Simulation summary

crystal, space group, case, theory, remark, work function φ [eV]
AuCuIn, "I4mm, no. 107", "(110) facet, 9.6 Å film", BLYP, -, 4.12
VAl₅, "P6₃22, no. 182", "(101̄0) facet, 4.2 Å film", r2SCAN+D3(BJ), -, 4.13
MgRh₄Zn₃, "R3̄m, no. 166", "(112̄0) facet, 8.5 Å film", GGA-PBEsol, -, 4.71
NbFe4B2, -, "(100) film, about 8 Å thick (on the ordered crystal's own axes), with Os for the outermost Fe", HSE, "doubtful: the cells may be in different spin or electronic states, so their differences needn't come from the stated change", 5.13
Ag₃In₂Sn₂, "C2/m, no. 12", "(001) facet, 9.6 Å film", HSE, -, 4.28
Pt2AuAg8, C2/m, "(001) surface, 6.1 Å film", HSE, -, 4.37
MgPd₅Ag₄, "P4/mmm, no. 123", "(101) facet, 6.2 Å film", HSE, -, 4.37
ScNi2Zn, P4/mmm, "(110) surface, 8.8 Å film", r²SCAN, -, 4.03
NbMoRuC, "P6̄m2, no. 187", "(112̄0) facet, 7.5 Å film", r²SCAN, -, 3.96
Y4HfRh5, P4/mmm, "(110) surface, 4.7 Å film", r2SCAN+D3(BJ), -, 3.39
NbW2, Cmmm, "(010) surface, 13.5 Å film", HISS, -, 4.74
Ta₃Cr, -, "film with its surfaces parallel to the (110) planes, about 9 Å thick", r²SCAN, -, 4.73
Pb₂RuBiO₆, -, "film with its surfaces parallel to the (001) planes, about 8 Å thick (on the ordered crystal's own axes)", GGA-PBEsol, not the ground state, 4.17
Zr₂Ag₃, "I4/mmm, no. 139", "(110) facet, 7.1 Å film", HSE, -, 3.90
HfGaAl, P4/nmm, "(001) surface, 7.0 Å film", optB88-vdW, -, 4.30
SrIrRh₂Ga₄, "R3̄m, no. 166", "(101̄0) facet, 4.8 Å film", HSE, "doubtful: the cells may differ in a second way, such as a distortion that only some of them made, so their differences needn't come from the stated change", 3.98
BaZn₂, "Imma, no. 74", "(110) facet, 8.4 Å film", HISS, -, 2.66
Ti₃Cu₄Si₂, "P6̄2m, no. 189", "(101̄0) facet, 20.9 Å film", HSE, -, 3.58
LaAu₂ZnAl, -, "film with its surfaces parallel to the (100) planes, about 8 Å thick, with Ge for the outermost Al", HSE, -, 3.65
IrCo₄Pt, "P3̄m1, no. 164", "(112̄0) facet, 7.8 Å film", HSE, -, 4.49
Rb2ZnGe, Cmcm, "(010) surface, 15.7 Å film", vdW-DF2, -, 1.90
ScAl₂Si, "I4̄m2, no. 119", "(100) facet, 9.7 Å film", HSE, -, 3.86
NbRh, "P4/mmm, no. 123", "(101) facet, 6.8 Å film", DFT-LDA, -, 4.93
Ac2Cu2O5, C2/m, "(100) surface, 12.7 Å film", r²SCAN, -, 4.01
Hf₅SnSb₂, "I4/mcm, no. 140", "(101) facet, 12.5 Å film", GGA-PBEsol, -, 3.98
Zr2TiN, Immm, "(100) surface, 4.9 Å film", DFT-LDA, -, 3.18
Hf₃Pd₅, "P4/mmm, no. 123", "(110) facet, 7.2 Å film", mBEEF, -, 4.22
RuTlTeO₆, "P312, no. 149", "(112̄0) facet, 5.3 Å film", GGA-PBEsol, -, 6.03
Mg₃Pd₂Ag₃, "P6̄2m, no. 189", "(101̄0) facet, 12.6 Å film", GGA-PBEsol, -, 4.04
RhNiCu2, I-4m2, "(100) surface, 3.6 Å film", HSE, doubtful, 4.49
Np₂Se₅, "P4₂/nmc, no. 137", "(001) facet, 15.5 Å film", v2-sregTM, -, 4.34
ScPd2In2, P-3m1, "(0001) surface, 16.4 Å film", MS-PBEl, -, 3.98